First-principles data

r²SCAN+rVV10//rev-vdW-DF2 predicts that CHOH adsorbed on Ru(0001) precovered with 1.9 (Cp) per nm² (1.59 nm² cell) (remark: the same calculation in rev-vdW-DF2 missed its lab check on clean surfaces; an adsorbed state may be short-lived; the clean surface's cell may differ in width) has a shift in adsorption energy vs. the clean surface (positive if weaker) of 0.06 eV.